{"compound": "V2WMoS8", "space_group": "P-6m2", "system": "+2% uniaxial strain along [1-100]", "method": "PBE+D3(BJ)", "lattice parameter along the a axis [Å]": 3.190, "cell length c [Å]": 23.61, "D_calc [g cm⁻³]": 5.157, "mean nearest-neighbour distance [Å]": 2.372, "shortest S–X distance (X in the first shell) [Å]": 2.343, "distance from S to its farthest first-shell neighbor [Å]": 2.420}
{"compound": "TaNbCN", "space_group": "P4/mmm", "system": "-2.4% biaxial strain in the (100) plane", "method": "revPBE", "calculated VBM–CBM gap [eV]": 0.00}
{"compound": "GaAlNAs", "space_group": "No. 8", "method": "PBEsol", "cell volume per atom [Å^3/atom]": 16.3}
{"compound": "γ-Ta₅Si₃", "system": "+2% biaxial strain parallel to (0001)", "method": "PBE", "lattice parameter along the a axis [Å]": 7.676, "cell length c [Å]": 5.220, "D_calc [g cm⁻³]": 12.33, "mean nearest-neighbour distance [Å]": 2.639, "shortest Si–X distance (X in the first shell) [Å]": 2.649, "distance from Si to its farthest first-shell neighbor [Å]": 3.076, "measured": "unstrained Ta5Si3 (hexagonal, P63/mcm): a = 7.474, c = 5.225 Å, density 13060 kg/m³"}